DFT results

r2SCAN+rVV10 predicts that the reaction Mg(C5H5)2(g) → MgC5H5* + C5H5* (dissociative adsorption; MgC5H5 goes to the Ga atom and C5H5 to the N atom) at two top atoms that surface each other across a trough (bare Ga and bare N) on clean GaN(11-20) (1.14 nm² cell) (remark: one fragment hasn't reached its own site) has a Mg-Ga bond length of the newly formed bond in the product of 2.99 Å and a C-N bond length of the newly formed bond in the product of 1.51 Å.